β-Si3N4(0001) with 6.0 F and 6.0 NH per nm², etch step (*N)2(*NH)SiF + HCl(g) → (*N)(*NH)SiClF + *NH (HCl breaking the Si-N back bond (to *N)), 1.50 nm² cell by r2SCAN+rVV10 (remark: the saddle covers only a later part of the step; charges from the smooth valence density) => total Bader charge of the atoms that came from the gas (at the transition state) -0.29 e
bare hexagonal La2O3(0001), etch step SF4(g) → F (on 3 La) + SF3 (on 2 La and 1 O), with the surface's La-O formed (SF4 breaking its S-F bond), 1.20 nm² cell by r2SCAN+rVV10 (remark: charges from the smooth valence density) => total Bader charge of the atoms that came from the gas (with the products adsorbed) -0.34 e
amorphous SiO2 with 1.4 free OH per nm², etch step (*O)2Si(OH)2 + H2O(g) → (*O)Si(OH)3 + *OH (H2O breaking the Si-O back bond; once the site has reacted with 1 H2O), at the Si that starts bonded to O at 1.61, O at 1.62, O at 1.63 and O at 1.63 Å, whose 1.63 Å bond breaks, 1.45 nm² cell by r2SCAN+rVV10 (remark: one patch of a glass that a learned potential made; one site of one small amorphous model; the surface is metastable, as it has a lower form; charges from the smooth valence density) => total Bader charge of the atoms that came from the gas (at the transition state) -0.03 e, total Bader charge of the atoms that came from the gas (with the products adsorbed) -0.09 e
pristine rutile SnO₂(110), etch step SF4(g) → F (on 1 Sn) + SF3 (on 1 O) (SF4 breaking its S-F bond), 1.29 nm² cell by r2SCAN+rVV10 (remark: sensitive to the slab's thickness; charges from the smooth valence density) => total Bader charge of the atoms that came from the gas (with the products adsorbed) -0.14 e
GaN(101̄0) with all outermost Ga and N atoms singly capped by F and H respectively, etch step *NH + HI(g) → I (on 1 Ga) + *NH-H (HI splitting its H-I bond), 0.99 nm² cell by r2SCAN+rVV10 (remark: charges from the smooth valence density) => total Bader charge of the atoms that came from the gas (at the transition state) -0.03 e, total Bader charge of the atoms that came from the gas (with the products adsorbed) 0.09 e
bare α-Al2O3(0001), etch step PF3(g) → F (on 1 Al) + PF2 (on 1 Al and 1 O), with the surface's Al-O parted (PF3 breaking its P-F bond), 1.37 nm² cell by r2SCAN+rVV10 (remark: charges from the smooth valence density) => total Bader charge of the atoms that came from the gas (at the transition state) -0.20 e, total Bader charge of the atoms that came from the gas (with the products adsorbed) -0.16 e
clean In₀.₅Ga₀.₅As(110), etch step *InF + HF(g) → *InF-F + H (on 1 As) (HF splitting its H-F bond; once the site has reacted with 1 HF), 1.46 nm² cell by r2SCAN+rVV10 (remark: the alloy is an ordered stand-in; the saddle covers only a later part of the step; charges from the smooth valence density) => total Bader charge of the atoms that came from the gas (at the transition state) -0.48 e